Simulation summary

crystal & symmetry & lab value & theory & remark & result \\
\hline
Ge2TeCl3 & #156 & - & r2SCAN+rVV10, for the best-conducting or the mean polarisation & above a zero of ε1 at 0.69 eV that is too damped to count & lowest plasmon energy (best-conducting or mean polarization) 8.80 eV \\
K4In4Ge19 & P-43n & - & DFT-r2SCAN & - & bulk modulus B_0 51 GPa \\
VB & #141 & VB (Cmcm): band gap = 0 eV (metallic, no gap) & DFT-r2SCAN & - & calculated energy gap 0.00 eV \\
Na3CaFe2(PO4)3 & #63 & - & r2SCAN+U & without LO-TO splitting & maximum zone-center phonon frequency (no LO-TO splitting) 1151 cm⁻¹ \\